When Al2B6P2Sb5As (Cm, #8) is calculated with r²SCAN, the density is 4.896 g/cm³, the mean distance to the nearest neighbour is 2.165 Å, the lattice constant a is 12.20 Å, the lattice constant b is 7.316 Å, the lattice constant c is 8.961 Å and the β of the conventional cell is 132.9 °. We ran r²SCAN on Nb5MoPt2 (P-4m2, #115) and found that its density is 11.63 g/cm³, its mean distance to the nearest neighbour is 2.632 Å, its lattice constant a is 5.142 Å, its lattice constant c is 5.134 Å, its mean distance from Mo to its 14 nearest neighbours is 2.984 Å and its mean distance from Nb to its 14 nearest neighbours is 2.988 Å. When Hf2Zr2PtAu3 (I4mm, #107) is calculated with r²SCAN, the density is 14.22 g/cm³, the mean distance to the nearest neighbour is 2.820 Å, the lattice constant a is 4.961 Å, the lattice constant c is 12.58 Å, the mean distance from Au to its 14 nearest neighbours is 3.112 Å and the mean distance from Pt to its 14 nearest neighbours is 3.107 Å. When Ca2CdPSb (Cmc21, #36) is calculated with r²SCAN, the density is 4.234 g/cm³, the mean distance to the nearest neighbour is 2.793 Å, the lattice constant a is 4.370 Å, the lattice constant b is 16.31 Å, the lattice constant c is 7.601 Å and the mean distance from P to its 6 nearest neighbours is 2.821 Å. We ran rev-vdW-DF2 on SnSiS3 (R3c, #161) and found that its density is 3.050 g/cm³, its mean distance to the nearest neighbour is 2.215 Å, its lattice constant a is 6.575 Å, its lattice constant c is 21.20 Å, its mean distance from Si to its 3 nearest neighbours is 2.055 Å and its mean distance from Sn to its 3 nearest neighbours is 2.854 Å. When VSnSe4 (P-1, #2) is calculated with r2SCAN+D3(BJ), the density is 5.785 g/cm³, the mean distance to the nearest neighbour is 2.565 Å and the mean distance from V to its 6 nearest neighbours is 2.544 Å. We ran r²SCAN on Ni2Ge (P-62m, #189) and found that its density is 9.009 g/cm³, its mean distance to the nearest neighbour is 2.369 Å, its lattice constant a is 6.495 Å, its lattice constant c is 2.876 Å and its mean distance from Ni to its 4 nearest neighbours is 2.413 Å. When Rb2Na2Cu2SbP (Pm, #6) is calculated with GGA-PBEsol, the density is 3.963 g/cm³, the mean distance to the nearest neighbour is 2.739 Å, the lattice constant a is 5.626 Å, the lattice constant b is 5.442 Å, the lattice constant c is 7.241 Å and the β of the conventional cell is 110.1 °. We ran HSE06 on Al4AsPSb2 (C2) and found that its density is 3.772 g/cm³, its mean distance to the nearest neighbour is 2.470 Å, its mean distance from As to its 4 nearest neighbours is 2.471 Å and its mean distance from P to its 4 nearest neighbours is 2.397 Å. When Mg2ZnCdTe4 (I-4) is calculated with HSE06, the density is 4.657 g/cm³, the mean distance to the nearest neighbour is 2.725 Å, the mean distance from Zn to its 4 nearest neighbours is 2.676 Å and the mean distance from Cd to its 4 nearest neighbours is 2.836 Å. When W4Te3S5 (Pm) is calculated with r2SCAN+D3(BJ), the density is 8.273 g/cm³, the mean distance to the nearest neighbour is 2.496 Å, the lattice constant a is 5.940 Å, the lattice constant b is 3.271 Å, the lattice constant c is 13.22 Å and the β of the conventional cell is 92.94 °. When Pu2RuOsB8 (Amm2, #38) is calculated with GGA-PBEsol (remark: not the ground state), the density is 12.03 g/cm³, the mean distance to the nearest neighbour is 1.981 Å, the lattice constant a is 3.480 Å, the lattice constant b is 9.378 Å, the lattice constant c is 7.322 Å and the mean distance from Os to its 10 nearest neighbours is 2.317 Å.